Simulation summary

We ran ωB97M-V//ωB97X-D3(BJ) on loss of Cl⁺ from gas-phase LuCl₂⁺ leaving neutral LuCl (remark: not checked against measurements) and found that its E_diss at 0 K is 10.37 eV.
When the gas-phase dissociation ZrCl2(NMe2)2⁻ → ZrCl(NMe2)2⁻ + Cl is calculated with ωB97M-V//ωB97X-D3(BJ) (remark: not checked against measurements), the E_diss at 0 K is 5.39 eV.
When loss of Cl⁺ from gas-phase SnF₂Cl₂⁺ leaving neutral SnF₂Cl is calculated with ωB97M-V//ωB97X-D3(BJ) (remark: not checked against measurements), the E_diss at 0 K is 4.58 eV.
When gas-phase fragmentation of the WH₂Cl₄⁻ anion to H⁻ and neutral WHCl₄ is calculated with ωB97M-V//ωB97X-D3(BJ) (remark: not checked against measurements), the E_diss at 0 K is 4.66 eV.
We ran ωB97M-V//ωB97X-D3(BJ) on the gas-phase dissociation SiMe2F2⁺ → SiMe2F + F⁺ (remark: not checked against measurements) and found that its E_diss at 0 K is 13.93 eV.
We ran ωB97M-V//ωB97X-D3(BJ) on loss of Cl⁺ from gas-phase MoOClI⁺ leaving neutral MoOI (remark: not checked against measurements) and found that its E_diss at 0 K is 8.35 eV.
We ran ωB97M-V//ωB97X-D3(BJ) on the gas-phase dissociation ZnEt2(OMe2)⁺ → ZnEt2⁺ + Me2O (remark: not checked against measurements) and found that its E_diss at 0 K is 1.11 eV.
When the gas-phase reaction MoH₂F⁻ → MoHF⁻ + H is calculated with ωB97M-V//ωB97X-D3(BJ) (remark: not checked against measurements), the E_diss at 0 K is 2.79 eV.
When the gas-phase dissociation n-C3F7OCH3⁻ (in loosely held pieces) → CH3OCFCF2CF3 + F⁻ (parent molecule: heptafluoropropyl methyl ether) is calculated with ωB97M-V//ωB97X-D3(BJ) (remark: not checked against measurements), the E_diss at 0 K is 2.57 eV.
When the gas-phase dissociation AlCl(NMe3)⁺ → AlCl + NMe3⁺ is calculated with ωB97M-V//ωB97X-D3(BJ) (remark: not checked against measurements), the E_diss at 0 K is 1.35 eV.
When the dissociation of gaseous Ru(NH₂)₃⁻ into Ru(NH₂)₂ and NH₂⁻ is calculated with ωB97M-V//ωB97X-D3(BJ) (remark: not checked against measurements; a ground state's spin is unsure), the E_diss at 0 K is 3.24 eV.
When the gas-phase dissociation W(iPr)Cl5⁻ → WCl5 + iPr⁻ is calculated with ωB97M-V//ωB97X-D3(BJ) (remark: not checked against measurements; far from the other functionals), the E_diss at 0 K is 4.88 eV.
When the reaction SiF(NH₂)₃⁺(g) → SiF(NH₂)₂⁺(g) + NH₂(g) is calculated with ωB97M-V//ωB97X-D3(BJ) (remark: not checked against measurements), the E_diss at 0 K is 2.13 eV.
When the gas-phase dissociation HfCl2(NMe2)2⁺ → HfCl(NMe2)2 + Cl⁺ is calculated with ωB97M-V//ωB97X-D3(BJ) (remark: not checked against measurements), the E_diss at 0 K is 10.61 eV.
We ran ωB97M-V//ωB97X-D3(BJ) on the breakup of free MoCl(CO)₃⁺ into the CO⁺ fragment ion and its neutral partner MoCl(CO)₂ (remark: not checked against measurements; a ground state's spin is unsure) and found that its E_diss at 0 K is 7.75 eV.
When the gas-phase dissociation ZnMe2(NHMe2)⁺ → ZnMe2⁺ + HNMe2 is calculated with ωB97M-V//ωB97X-D3(BJ) (remark: not checked against measurements), the E_diss at 0 K is 1.83 eV.
We ran ωB97M-V//ωB97X-D3(BJ) on the dissociation of gaseous Si(GeH₃)Cl₃⁻ into SiCl₃⁻ and GeH₃ (remark: not checked against measurements) and found that its E_diss at 0 K is 0.74 eV.
We ran ωB97M-V//ωB97X-D3(BJ) on gas-phase fragmentation of the WOF₂⁻ anion to F⁻ and neutral WOF (remark: not checked against measurements) and found that its E_diss at 0 K is 4.38 eV.
When the gas-phase dissociation ZrFCl⁻ → ZrCl + F⁻ is calculated with ωB97M-V//ωB97X-D3(BJ) (remark: not checked against measurements; a ground state's spin is unsure), the E_diss at 0 K is 4.84 eV.
When gas-phase fragmentation of the MoSF⁻ anion to S⁻ and neutral MoF is calculated with ωB97M-V//ωB97X-D3(BJ) (remark: not checked against measurements; a ground state's spin is unsure), the E_diss at 0 K is 4.03 eV.
When loss of S⁺ from gas-phase TaS₂⁺ leaving neutral TaS is calculated with ωB97M-V//ωB97X-D3(BJ) (remark: not checked against measurements; a ground state's spin is unsure), the E_diss at 0 K is 7.20 eV.
When the gas-phase dissociation Hf(NMe2)2(OMe)⁻ → Hf(NMe2)(OMe) + NMe2⁻ is calculated with ωB97M-V//ωB97X-D3(BJ) (remark: not checked against measurements), the E_diss at 0 K is 3.36 eV.
When the gas-phase dissociation Nb(NtBu)F3⁺ → Nb(NtBu)F2⁺ + F is calculated with ωB97M-V//ωB97X-D3(BJ) (remark: not checked against measurements), the E_diss at 0 K is 4.43 eV.
We ran ωB97M-V//ωB97X-D3(BJ) on the gas-phase dissociation MoCl2(NCMe)2⁺ → MoCl2(NCMe)⁺ (rearranged) + MeCN (NCMe: acetonitrile) (remark: not checked against measurements) and found that its E_diss at 0 K is 1.97 eV.
We ran ωB97M-V//ωB97X-D3(BJ) on gas-phase elimination of atomic hydrogen from GeHF₂Cl⁺ yielding GeF₂Cl⁺ (remark: not checked against measurements) and found that its E_diss at 0 K is 0.87 eV.
When the gas-phase dissociation SnCl(NMe2)⁺ → SnCl + NMe2⁺ is calculated with ωB97M-V//ωB97X-D3(BJ) (remark: not checked against measurements; a structure keeps a stray imaginary mode; a ground state's spin is unsure; the ion is taken intact, though it has a lower isomer), the E_diss at 0 K is 3.69 eV.
When the gas-phase dissociation EtCp⁺ → C7H8 (SMILES CCC1=CC=C[C]1) + H⁺ (parent molecule: ethylcyclopentadienyl radical) is calculated with ωB97M-V//ωB97X-D3(BJ) (remark: not checked against measurements; a ground state's spin is unsure), the E_diss at 0 K is 10.43 eV.
When the gas-phase dissociation TaFCl2⁻ → TaCl2 + F⁻ is calculated with ωB97M-V//ωB97X-D3(BJ) (remark: not checked against measurements; a ground state's spin is unsure), the E_diss at 0 K is 4.36 eV.
We ran ωB97M-V//ωB97X-D3(BJ) on the gas-phase dissociation SiCl2(OH)2⁺ → SiCl(OH)2⁺ + Cl (remark: not checked against measurements) and found that its E_diss at 0 K is 1.03 eV.
When the gas-phase dissociation Mo(NH2)4⁻ → Mo(NH2)3 + NH2⁻ is calculated with ωB97M-V//ωB97X-D3(BJ) (remark: not checked against measurements; a ground state's spin is unsure), the E_diss at 0 K is 2.45 eV.
We ran ωB97M-V//ωB97X-D3(BJ) on the gas-phase dissociation GaMe2(Me-amd)⁺ → GaMe2 + Me-amd⁺ (rearranged) (Me-amd: N,N'-dimethylacetamidinato) (remark: not checked against measurements) and found that its E_diss at 0 K is 4.95 eV.
When the gas-phase dissociation Zr(OMe)⁺ → Zr + OCH3⁺ (rearranged) is calculated with ωB97M-V//ωB97X-D3(BJ) (remark: not checked against measurements; an atom's spin-orbit lowering may be too small), the E_diss at 0 K is 5.89 eV.